First-principles data

compound  case  theory  remark  result
reaction SiH2Cl2* → SiH2Cl* + Cl* on Si-terminated IrSi(011) (axes b < a < c) precovered with 8.9 Cl per nm²  periodic surface cell of 1.57 square nanometres  r2SCAN+rVV10//rev-vdW-DF2  not checked against measurements; the layer rearranges into a higher form than its reference, and a lower one may exist  energy change of the surface reaction, each species adsorbed on its own 0.00 eV
the reaction HI* → H* + I* on Ru(0001) precovered with 1.3 dmbd per nm²  1.59 nm² cell, dmbd: 2,3-dimethylbutadiene  rev-vdW-DF2  not checked against measurements  energy change of the surface reaction, each species adsorbed on its own -2.34 eV
surface reaction CHCHCCHO(ads) + O(ads) → CHCHCCO(ads) + OH(ads) on Rh(100)  -  optB88-vdW//rev-vdW-DF2  not checked against measurements  energy change of the surface reaction, each species adsorbed on its own 0.16 eV
clean Ge(100)-p(2×2) with buckled dimers  reaction AlMe2* → AlMe* + Me* (further dissociation; following AlMe3 → AlMe2* + Me*; the grafted Al is bonded to two Ge of the surface), 1.28 nm² simulation cell  RPBE//r2SCAN+rVV10  not checked against measurements  Δ_rE -0.03 eV; reaction energy for forming the product at the most favorable site found -0.30 eV
otherwise H-terminated diamond(110)  reaction BH2* → BH* + H* (decomposition of an adsorbed fragment; the group's H moves to a surface C atom that is bonded to its site) at two bonded surface atoms (C-BH2 and bare C), computational cell spanning 1.07 nm^2  HSE06-D3(BJ)//r2SCAN+rVV10 with a ωB97M-V cluster correction  not checked against measurements; other bonds change too; the surface rearranged as it relaxed  E_rxn 0.19 eV
reaction Al(CH3CH(CH2)CH3)2(hfac)* → Al(CH3CH(CH2)CH3)(hfac)* + CH3CH(CH2)CH3* on Al/Cu-terminated η2-CuAl(001) (axes b < c < a)  hfac: hexafluoroacetylacetonate  rev-vdW-DF2  this method puts whole depositions too far uphill  energy change of the surface reaction, each species adsorbed on its own -0.80 eV
fluorine-passivated α-Al₂O₃(0001) with 10.2 fluorine atoms per nm²  ligand transfer F* + SiCl4 → Cl* + SiFCl3, which hands Cl to a top Al atom (originally bonded to 2 O and 2 F; already with 1 Cl in place of as many F), in-plane supercell area: 1.37 nm2  r2SCAN+rVV10  not checked against measurements; other bonds change too; the product has a lower form; the starting surface has a lower form  reaction energy from the separated reactants to the separated products 2.06 eV; product desorption energy 1.71 eV
reaction C2* → 2 C* on Mo/Si-terminated tetragonal MoSi2(110)  -  r2SCAN+rVV10//rev-vdW-DF2  not checked against measurements  energy change of the surface reaction, each species adsorbed on its own -0.46 eV
the reaction Ru(EtCp)2* + H* → Ru(EtCp)* + EtCpH* on Al/Ru-terminated RuAl(110)  EtCpH: 1-ethylcyclopentadiene  rev-vdW-DF2  this method puts whole depositions too far uphill  energy change of the surface reaction, each species adsorbed on its own -1.45 eV
the reaction Ni(acac)* → Ni* + acac* on Al-terminated NiAl(100)  acac: acetylacetonate  r2SCAN+rVV10//rev-vdW-DF2  this method puts whole depositions too far uphill  energy change of the surface reaction, each species adsorbed on its own -0.22 eV
H-terminated Ge(001)-(2×1) except at the reaction site  reaction H* + Br* → HBr(g) (recombinative desorption) at the two atoms of one dimer (Ge-H and Sn-Br), 2.56 nm² simulation cell  r2SCAN+rVV10  not checked against measurements  reaction energy to the separated products 2.17 eV; ΔE_r to the adsorbed product state, prior to desorption 1.86 eV; desorption energy of the gaseous product 0.31 eV
reaction (MeCp)* → cyclo[C(CH3)CHCCHCH]* + H* on Al-terminated D023-ZrAl3(110)  -  r2SCAN+rVV10//rev-vdW-DF2  not checked against measurements  energy change of the surface reaction, each species adsorbed on its own 0.33 eV